Calculated properties

Q: What does PBEsol+DMFT give for a neutral manganese-on-platinum antisite defect (MnPt) in MnPtNi2 (P4/mmm, tetragonal) (32-site supercell)?
A: The maximum long-time d-shell magnetic moment in the paramagnetic phase is 3.666 Bohr magnetons and the maximum short-time (τ = 0) d-shell moment is 3.809 Bohr magnetons.

Task: estimate the PBEsol+DMFT result for antimony at the tantalum position (SbTa) in Ta2Co (I4/mcm, tetragonal) (1 out of 16).
Answer: maximum long-time d-shell magnetic moment in the paramagnetic phase 0.094 Bohr magnetons and maximum short-time (τ = 0) d-shell moment 1.440 Bohr magnetons